Calculations on In3AlGaN2As3 in Cm with PET-OMat-S+D3(BJ) (machine-learned potential) yield a V/N of 20.1 Å3/atom.

Calculations on ordered Mg0.5Cd0.5SnO3 in R3 with DFT (r2SCAN) yield a lattice parameter a of 5.385 Å and a lattice parameter c of 14.43 Å.

Calculations on the (11-20) ZnSiN2 surface in P3m1 (6.1 Å thick layer) with DFT (r2SCAN) yield a theoretical band-gap energy of 1.65 eV.

Calculations on a neutral Si-on-C antisite defect in 3C-SiC in F-43m (54-atom simulation cell) with DFT (LDA) yield an average outward movement of the atoms coordinating the defect site of 0.241 Å and a max. displacement of host atoms of 0.241 Å.

Calculations on 2H-WTe2 in P63/mmc with vdW-DF-cx yield a theoretical minimum direct energy gap of 0.918 eV.

With PET-OMAD-S (machine-learned potential), we obtain for ordered Pd6ZrGe0.5Si1.5 in P-6 an elastic stiffness constant C44 of 47.57 GPa, a Γ-point frequency of the computational cell's topmost phonon branch of 325.1 cm⁻¹, an isotropic Poisson ratio (VRH) of 0.399, a longitudinal wave velocity of the polycrystalline aggregate of 4.817 km s⁻¹, a transverse sound velocity v_t of the polycrystalline aggregate of 1.978 km s⁻¹ and a Debye temperature from elastic constants of 271.8 K.

Calculations on ordered K0.4Na0.6Cl in I4/mmm with DFT-PBEsol (remark: without LO-TO splitting) yield a highest optical phonon frequency at Γ of 231 cm⁻¹.

With DFT-PBE, we obtain for the Co-Pt-Ni compound Co2PtNi4 in C2/m a theoretical band-gap energy of 0.00 eV.

With HSE06@PBE, we obtain for the (001) surface of PbF2 in P41212 (12.1 Å film) an EA of 2.02 eV.

Calculations on vacancy-ordered double perovskite Cs2SnI6 with DFT (LDA) yield a theoretical widest gap in the density of states around E_F of 2.126 eV and a theoretical occupied-unoccupied gap of 0.000 eV.

With DFT-PBEsol, we obtain for InGaAsN in I212121 a density of 6.175 g/cm3, an avg. NN distance r_NN of 2.160 Å, a lattice parameter a of 5.206 Å, a cell parameter along the b axis of 5.410 Å, a lattice parameter c of 10.44 Å and an average distance d_avg from As to the 4 nearest atoms of 2.528 Å.

With DFT-PBEsol, we obtain for the (100) marcasite-type RuP2 surface in Pnnm (7.7 Å thick layer) an avg. NN distance r_NN of 2.239 Å, a film thickness measured between the outermost atomic centers of 6.712 Å and a minimum interatomic distance of 2.207 Å.